{"formula": "CaCdSi", "sg": "F-43m", "xc": "HSE12s", "calculated lowest direct band-gap energy E_dir [eV]": 1.348}
{"formula": "Sn3WSSe7", "sg": "Pm", "xc": "DFT-LDA", "remark": "doubtful: it includes the strain energy of another functional's geometry", "E_form [eV/atom]": -0.26}
{"formula": "Ba2Zn3Sn", "sg": "Pmm2", "xc": "PET-OMat-S (machine-learned potential)", "Hill-averaged shear modulus G_H [GPa]": 11.28, "polycrystalline Young's modulus (Hill) [GPa]": 29.96, "VRH Poisson's ratio": 0.328, "v_L (polycrystal) [km s⁻¹]": 2.906, "transverse acoustic velocity v_T in polycrystalline form [km s⁻¹]": 1.470, "θ_D from elastic constants [K]": 155.8}
{"formula": "ordered Ba0.75Ca0.25", "sg": "Fm-3m", "xc": "r²SCAN", "remark": "doubtful", "λ_ep": 0.499, "electron mean free path λ (300 K) [nm]": 3.445}
{"formula": "Li6YLuAs4", "sg": "C2/m", "xc": "GGA-PBEsol", "E_form [eV/atom]": -1.00}
{"formula": "Bi4P2S3", "sg": "P-3m1", "xc": "HSE06+D3", "lowest optical phonon frequency at Γ (imaginary shown as negative) [cm⁻¹]": 17.12}
{"formula": "CsRhS2", "sg": "R-3m", "xc": "BLYP", "CBM effective mass [m₀]": 0.42}
{"formula": "AgIn2PS2", "sg": "I-4m2", "xc": "HSE", "calculated lowest direct band-gap energy E_dir [eV]": 1.211}